NiAl5 (space group P4/mmm, no. 123), (110) surface, film thickness 7.9 Å
functional: LDA
remark: doubtful
electronic DOS in a window of about ±0.2 eV centered on the Fermi energy: 0.463 states/eV per atom

CaAuCuGe2 (space group I-4m2, no. 119), (100) surface, film thickness 10.6 Å
functional: HSE03
calculated energy band gap: 0.00 eV

YInSe2 (space group R-3m), Hf substituting for Y, 1 in 7
functional: PBEsol
substitutional energy: 2.07 eV

YIr2P2, (100) surface slab, film thickness ~8 Å, plane indexed on the ordered lattice, Pt replacing the outermost Ir atoms
functional: r2SCAN
electron work function: 4.39 eV

Ir2Pt (space group P-3m1), (0001) surface, 20.0 Å film
functional: r2SCAN+SOC
surface energy γ: 2.67 J/m2

CrPd5P (space group P4/mmm, no. 123)
functional: r2SCAN
a: 3.896 Å
unit-cell parameter c: 6.862 Å

Na3InCl6 (space group R-3, no. 148), Br_Cl defect, 1 in every 18 substituted
functional: LDA
remark: doubtful: it includes the strain energy of another functional's geometry
substitutional energy: 0.34 eV

BeZnTeSe (space group Pmc21, no. 26)
functional: DD-r2SCANH
calculated energy band gap: 2.75 eV